{"formula": "YTiO₃Br", "sg": "C2/m, #12", "xc": "r2SCAN meta-GGA", "energy above the convex hull [meV atom⁻¹]": 0.0, "cohesion energy [eV per atom]": 6.39, "ρ [g/cc]": 4.65}